## Co3S4 (Fd-3m), +1.5% biaxial strain in the (001) plane, other dimensions held
MACE-MPA-0 (machine-learned potential) results
energy relative to the unstrained structure: 5.483 meV/atom
mean in-plane stress (negative in compression): 3.910 GPa

## EuZnAlP2 (P21/m), under uniaxial strain of +1.5% in the [010] direction
SevenNet-0 (machine-learned potential) results
energy relative to the unstrained structure: 0.901 meV/atom
uniaxial stress (tension positive): 0.955 GPa

## rock-salt ZnO (Fm-3m), +2% uniaxial strain along [110], other dimensions held
PBEsol results
energy relative to the unstrained structure: 3.101 meV/atom
uniaxial stress (tension positive): 5.387 GPa

## In2Ga3Sb5 (I-4m2), +1.6% biaxial strain in the (001) plane
PBEsol results
remark: doubtful
energy relative to the unstrained structure: 2.776 meV/atom

## Ga2AlAs3 (P3m1), -1% uniaxial strain along [11-20]
GFN1-xTB (tight binding) results
energy relative to the unstrained structure: 0.566 meV/atom
uniaxial stress (tension positive): -0.797 GPa

## MnFeCo4Ni2 (P3m1), biaxially strained by +1% in the (0001) plane
PET-OMat-S (machine-learned potential) results
energy relative to the unstrained structure: 2.705 meV/atom
mean in-plane stress (negative in compression): 3.845 GPa

## MnFeCoNi (Pmm2), biaxially strained by +0.8% in the (001) plane
PBEsol results
remark: doubtful
energy relative to the unstrained structure: 2.299 meV/atom

## Ca2PbF6 (P-3m1), +1% biaxial strain in the (11-20) plane, other dimensions held
PBE results
energy relative to the unstrained structure: 1.463 meV/atom
mean in-plane stress (negative in compression): 1.550 GPa

## ZrSiS (P4/nmm), biaxially strained by +1% in the (001) plane
revPBE results
energy relative to the unstrained structure: 2.421 meV/atom
mean in-plane stress (negative in compression): 2.216 GPa

## hexagonal La2O3 (P-3m1), -2.4% biaxial strain in the (0001) plane
MS2 results
energy relative to the unstrained structure: 14.85 meV/atom
mean in-plane stress (negative in compression): -6.165 GPa

## Ge5Si3 (P3m1), under uniaxial strain of -1% in the [11-20] direction
GFN1-xTB (tight binding) results
energy relative to the unstrained structure: 0.789 meV/atom
uniaxial stress (tension positive): -1.077 GPa

## 6H-SiC, under uniaxial strain of +0.5% in the [11-20] direction
MEAM (force field) results
energy relative to the unstrained structure: 0.290 meV/atom
uniaxial stress (tension positive): 1.775 GPa

## NbWMo2 (Pm), biaxially strained by -1% in the (001) plane
PET-OMAD-S (machine-learned potential) results
energy relative to the unstrained structure: 3.276 meV/atom
mean in-plane stress (negative in compression): -3.310 GPa

## Cd4SSe2Te (Pm), +2.25% (010) biaxial strain, out-of-plane dimension fixed
Stillinger-Weber (force field) results
energy relative to the unstrained structure: 10.79 meV/atom
mean in-plane stress (negative in compression): 2.615 GPa

## Sn (Fm-3m), under uniaxial strain of +1.2% in the [111] direction
PET-MAD-S 1.6 (machine-learned potential) results
energy relative to the unstrained structure: 0.295 meV/atom
uniaxial stress (tension positive): 0.341 GPa

## TiCoCuAl (P4mm), under uniaxial strain of +1% in the [100] direction
PET-OMAD-S (machine-learned potential) results
energy relative to the unstrained structure: 0.396 meV/atom
uniaxial stress (tension positive): 0.980 GPa

## LaSnAlTiO6 (F-43m), under uniaxial strain of -1% in the [111] direction
MACE-MPA-0+D3(BJ) (machine-learned potential) results
energy relative to the unstrained structure: 0.297 meV/atom
uniaxial stress (tension positive): -2.952 GPa

## Ni3Sn2Sb2 (Cm), -1.5% biaxial strain in the (001) plane
MACE-MPA-0 (machine-learned potential) results
energy relative to the unstrained structure: 3.886 meV/atom
mean in-plane stress (negative in compression): -2.256 GPa

## Sn2GeSiO8 (Pm), biaxially strained by +1.5% in the (001) plane
rigid-ion Morse (force field) results
energy relative to the unstrained structure: 5.250 meV/atom
mean in-plane stress (negative in compression): 5.315 GPa

## Lu (P63/mmc), -1.5% uniaxial strain along [0001]
PBE results
remark: doubtful
energy relative to the unstrained structure: 2.285 meV/atom

## Ni2GaBi (Pmn21), under uniaxial strain of -1.5% in the [001] direction
SevenNet-l3i5 (machine-learned potential) results
energy relative to the unstrained structure: 0.728 meV/atom
uniaxial stress (tension positive): -0.992 GPa

## VWMoSi6 (Fmm2), strained +2.25% in shear between [100] and [010]
PET-MAD-S 1.6 (machine-learned potential) results
energy relative to the unstrained structure: 4.423 meV/atom
shear stress σs: 4.779 GPa

## Sn3S2Se4 (C2/m), biaxially strained by +1% in the (100) plane
optB88-vdW results
energy relative to the unstrained structure: 1.065 meV/atom
mean in-plane stress (negative in compression): 0.627 GPa

## NiSi2 (Fm-3m), +2% uniaxial strain along [111], other dimensions held
GFN1-xTB (tight binding) results
energy relative to the unstrained structure: 1.751 meV/atom
uniaxial stress (tension positive): 1.869 GPa

## Ba2ZrTiO6 (Fm-3m), under uniaxial strain of -1.5% in the [111] direction
PBE results
energy relative to the unstrained structure: 2.463 meV/atom
uniaxial stress (tension positive): -3.743 GPa

## K3As (Fm-3m), biaxially strained by +1% in the (110) plane
PET-OMat-S (machine-learned potential) results
energy relative to the unstrained structure: 0.607 meV/atom
mean in-plane stress (negative in compression): 0.279 GPa

## PbFCl (P63/mmc), under uniaxial strain of +0.5% in the [0001] direction
PET-MAD-S 1.6 (machine-learned potential) results
energy relative to the unstrained structure: 0.062 meV/atom
uniaxial stress (tension positive): 0.183 GPa

## Pb8S2Se3Te3 (Pmm2), +2% uniaxial strain along [001], other dimensions held
SevenNet-l3i5 (machine-learned potential) results
energy relative to the unstrained structure: 1.981 meV/atom
uniaxial stress (tension positive): 0.936 GPa

## BaCaAl7Ga (P2), biaxially strained by -1% in the (010) plane
PBE results
energy relative to the unstrained structure: 1.441 meV/atom
mean in-plane stress (negative in compression): -1.046 GPa

## ZrO2 (P42/nmc), +3% biaxial strain in the (001) plane, other dimensions held
PET-MAD-S 1.6 (machine-learned potential) results
energy relative to the unstrained structure: 34.80 meV/atom
mean in-plane stress (negative in compression): 15.48 GPa

## W3MoSe8 (Imm2), biaxially strained by -1.5% in the (010) plane
PET-OMat-S+D3(BJ) (machine-learned potential) results
energy relative to the unstrained structure: 6.176 meV/atom
mean in-plane stress (negative in compression): -3.414 GPa

## AgCl (F-43m), +3% uniaxial strain along [110], other dimensions held
GFN1-xTB (tight binding) results
energy relative to the unstrained structure: 3.914 meV/atom
uniaxial stress (tension positive): 1.526 GPa